DFT results

trigonal MoTaSnS6 (P3m1) / r2SCAN+rVV10 / a: 3.437 angstrom / cell length c: 17.68 angstrom / mass per unit volume: 5.399 g/cc / average nearest-neighbour interatomic distance: 2.483 angstrom
triclinic C4H6N2S4 (P-1), at p = 1 GPa / r2SCAN+D3(BJ)-ATM / volume: 12.0 Å^3/atom